compound	space group	case	functional	IP [eV]
(010) ClNSi surface	Pca21	-	DFT (r2SCAN)	7.72
(110) beta-O7Si2Y2 surface	C2/m	-	DFT (r2SCAN)	6.52
(110) Ga5O12Y3 surface	Ia-3d	-	DFT (r2SCAN)	5.97
(001) HgSe2Te surface	P21	-	r2SCAN+rVV10	5.21
(11-2) LiMgN3SiSr surface	C2/m	-	DFT (r2SCAN)	3.20
2H-LiNbSe2	P63/mmc	(0001) surface	r2SCAN+rVV10	2.27
(110) AuSbTe surface	C2/c	-	r2SCAN+rVV10	4.88
(11-1) Al2O7Si2 surface	C2/c	-	DFT (r2SCAN)	8.33
Na3Sr2SbO6	C2/m	(131) surface	DFT (r2SCAN)	4.06
(001) BiInS3 surface	Pnma	-	r2SCAN+rVV10	6.18
(110) ordered Ta0.5Nb0.5ON surface	C2/m	-	DFT (r2SCAN)	6.74
Sr2ZnGe2O7	P-421m	(101) surface	r2SCAN+rVV10	5.79